Simulation summary

r2SCAN predicts that trigonal Au2BiScO4 in P-3m1 (under biaxial strain of +0.75% in the (0001) plane) has an energy relative to the unstrained cell of 0.552 meV/atom and a mean in-plane stress, positive in tension of 0.972 GPa. PW91 predicts that rhombohedral PbFe2SnO6 in R3 has an electron effective mass of 0.99 electron masses. PET-OMAD-S (machine-learned potential) predicts that tetragonal CdSbAlS4 in I-4 has an elastic constant C11 of 42.90 GPa, an elastic constant C12 of 33.11 GPa, an elastic constant C13 of 21.26 GPa, an elastic constant C33 of 39.44 GPa and an elastic constant C44 of -44.10 GPa. PBEsol gives orthorhombic Hf2ZrTiO8 in Pmm2 (under biaxial strain of +2% in the (001) plane) a hole mass (harmonic mean over directions) of 2.405 m_e, an energy relative to the unstrained cell of 4.862 meV/atom and a mean in-plane stress, positive in tension of 1.964 GPa. PBE predicts that rhombohedral InBBi2 in R3m has a volume of 28.3 Å³ per atom. PBE gives TiWRuAg in P4mm a resistivity times mean free path, ρλ (in the basal plane) of 11.64 10⁻¹⁶ Ω m² and a resistivity times mean free path, ρλ (along c) of 43.23 10⁻¹⁶ Ω m². PBE+D3(BJ) predicts that TiPtSe4 in P2/m (at 4 GPa) has a volume of 19.3 Å³ per atom. GFN1-xTB (tight binding) gives rhombohedral SnSi7C8 in R3m (uniaxially strained by +2% along [11-20], zero transverse strain) a hole mass (harmonic mean over directions) of 1.621 m_e. PET-MAD-S 1.6 (machine-learned potential) predicts that orthorhombic GeSiO4 in Cmmm (+3% strain applied along the [010] axis) (remark: without LO-TO splitting) has a highest zone-center phonon of 863 cm⁻¹. PBEsol predicts that orthorhombic Cr4CN3 in Cmmm has a formation energy of -0.36 eV per atom. PBE predicts that orthorhombic HAlS2 in Pnma (remark: doubtful: it relaxed to a cell whose proportions differ from the given one's by over 8%) has a computed smallest direct gap of 3.481 eV. PET-OMat-S (machine-learned potential) predicts that tetragonal Zr2Nb3N5 in I4/mmm has a volume of 11.5 Å³ per atom. PBEsol gives orthorhombic TiSiO4 in Cmmm (lattice parameters set to SnSiO4 values) a hole mass (harmonic mean over directions) of 1.675 m_e. PBEsol predicts that tetragonal Re2CoB2 in P4/mbm has a computed band gap of 0.00 eV. PBE predicts that NdIr3B2 in P6/mmm has a density of states within about 0.2 eV of the Fermi level of 2.019 states/eV per atom, a spin polarisation near the Fermi level of 92.12 % and a largest spin moment on one atom of 3.302 μB. PBEsol predicts that a sheet of NbS2 (+3% biaxial strain in its plane) has a lowest optical phonon at the zone centre (negative if imaginary) of 199.6 cm⁻¹.